1. Cu1 Si1 Zn1 [P-62m]: DFT (PBE) calculated E_g 0.00 eV
2. Pb1 Se1 Sn1 Te1 [R3m], at 2 GPa: PET-OMAD-S (machine-learned potential) volume per atom 28.6 Å³/atom
3. CoNi2Al2 [Imm2]: DFT (PBE) volume per atom 12.0 Å³/atom
4. La1 Sr1 [Cmmm]: MS2 (remark: doubtful: it includes the strain energy of another functional's geometry) heat of formation 0.21 eV per atom
5. S1 Se5 Sn6 [Amm2]: HSE06 hybrid DFT calculated direct gap E_g,dir 0.508 eV
6. PdTe2 [P-3m1], at 6 GPa: DFT (PBE) DOS within ~0.2 eV of E_F 0.463 states/eV per atom, average band velocity magnitude at E_F 7.047 10⁵ m/s
7. Ag1 F6 Sn1 [P-1], -1.5% biaxial strain parallel to (001): DFT-LDA longest center-to-vertex distance in the Ag coordination polyhedron 2.077 Å, lattice strain Δd/d_0 of the (001) planes 1.527 %
8. Al2 Ni1 Ta1 [Fm-3m]: r2SCAN meta-GGA (remark: without LO-TO splitting) ω_max(Γ) 308 cm-1